First-principles data

the reaction Rh(cod)(Cp)* → Rh(cyclo[CCHCHCHCH])(cod)* + H* on Rh(111) precovered with 7.6 CO per nm² (1.57 nm² cell, cod: 1,5-cyclooctadiene) was studied in RPBE//rev-vdW-DF2 (remark: the reactant is unbound in this method, so this means little), where its forward barrier E<sub>a</sub>,fwd, referenced to the adsorbed reactant equals 0.90 eV. the reaction IrCp(CO)2* → Ir(cyclo[CCHCHCHCH])(CO)2* + H* on Ir(211) precovered with 7.7 NH per nm² (1.82 nm² cell) was studied in rev-vdW-DF2 (remark: this method missed its lab check on clean surfaces' barriers), where its forward barrier E<sub>a</sub>,fwd, referenced to the adsorbed reactant equals 0.67 eV, its E<sub>TS</sub> relative to the gas-phase reactant equals -2.13 eV and its transition-state energy relative to that on the clean surface, both referenced to the gas phase equals 2.04 eV.